According to PET-OMat-S (machine-learned potential), Y2VAu3 (R-3m) has an atomic volume of 20.8 Å³ per atom.